Computed values

Calculations on trigonal Cu8Ag in P-31m, no. 162 with TM yield a calculated bandgap of 0.00 eV. Calculations on triclinic ordered CuIn0.5Al0.5S1.5Te0.25Se0.25 in P1, no. 1 (1 GPa) with r2SCAN meta-GGA yield an average volume per atom of 20.8 Å³ per atom. With N12-SX, we obtain for tetragonal Ga2InBN4 in P-4m2, no. 115 a calculated minimum vertical band gap of 2.508 eV. Calculations on CdSeO4 in Cmcm with DFT (PBEsol) yield an average volume per atom of 14.3 Å³ per atom. Calculations on trigonal Al3Sc9SO2 in P-3m1, no. 164 with DFT (PBEsol) yield a lowest Γ-point phonon frequency excluding acoustic modes (imaginary reported as negative) of 89.04 cm⁻¹. With HSE06 hybrid DFT, we obtain for orthorhombic AlKO2 in Pbca, no. 61 ((001)-plane biaxial strain: -1.6%) a calculated minimum vertical band gap of 6.002 eV. Calculations on rhombohedral Nb2CSe2 in R-3m, no. 166 ((0001)-plane biaxial strain: -2%) with r2SCAN+D3(BJ) (remark: doubtful: the average over energy may be far from the value at the Fermi level itself, and can even change the other way) yield an electronic DOS in a window of about ±0.2 eV centered on the Fermi energy of 0.198 states/eV per atom. With MS-B86bl, we obtain for LiRuPb2O6 in R3 a calculated bandgap of 0.00 eV.